Computed values

Within HSE06, Br on O's site in hexagonal La2O3 in P-3m1 (on the 1a site with 6 La + 6 O neighbours at a mean 2.94 Å) is found to have a nearest-neighbour distance dNN of Br (neighbour: La), charge +1 of 2.95 Å, an off-center distance of the Br dopant, charge state +1 of 0.00 Å, a nearest-neighbour distance dNN of Br (neighbour: La), charge 0 of 2.94 Å and an off-center distance of the Br dopant, charge state 0 of 0.00 Å.